Calculated properties

gallium(III) nitride (GaN), nearest-neighbor Li_i–Mn_Ga pair, charge +1, spin 2, about C1 symmetry, nucleus: Ga with 4 N at 1.93 to 1.96 Å, 3.01 Å from the atom with the most spin
functional: DD-PBE0 on HSE06 geometries
remark: the sign means little, as η is near 1
quadrupole coupling eQVzz/h of ⁶⁹Ga: -7.47 MHz